We ran DFT (PBEsol) on Al2GaNi4Y (10-10) in R-3m, rhombohedral (3.5 Å thick film) and found that its calculated band-gap energy is 0.0 eV.
When SnAg2 (100) in I4/mmm, tetragonal (9.1 Å thick film) is calculated with vdW-DF-cx, the calculated band-gap energy is 0.0 eV.
When Rh2Ti2Y (100) in I4/mmm, tetragonal (6.3 Å thick film) is calculated with hybrid DFT (HSE06), the calculated band-gap energy is 0.0 eV.
We ran hybrid DFT (HSE06) on AlCuW (0001) in P3112, trigonal (6.4 Å thick film) and found that its calculated band-gap energy is 0.0 eV.
When a (010) surface slab of AgRhSr4 (thickness ≈ 14 Å, indices referred to the ordered cell, La substituted for the outermost Sr) is calculated with HSEsol, the calculated band-gap energy is 0.0 eV.
We ran DFT (PBEsol) on SrHgO2 in R-3m, rhombohedral and found that its calculated band-gap energy is 2.4 eV.
When ordered FeIrMnAl0.25Ga0.75 in P-43m, cubic is calculated with hybrid DFT (HSE06), the calculated band-gap energy is 0.0 eV.
When Fe10CoNi in P-1 is calculated with hybrid DFT (HSE06), the calculated band-gap energy is 0.0 eV.
We ran r²SCAN+D3(BJ)-ATM on ZnHg2STe2 (100) in I-4m2, tetragonal (8.7 Å thick film) and found that its calculated band-gap energy is 0.9 eV.
We ran BLYP on the (110) surface of AgInHfS3 in Cmcm (3.5 Å film) (remark: doubtful: the gap is so narrow that the bands may be crossed or inverted) and found that its calculated band-gap energy is 0.0 eV.
We ran HISS on Rh3MnHf4 (110) in P4/mmm, tetragonal (11.4 Å thick film) and found that its calculated band-gap energy is 0.0 eV.
We ran HSE03 on AlPdSrBa (11-20) in R3m, rhombohedral (6.6 Å thick film) and found that its calculated band-gap energy is 0.0 eV.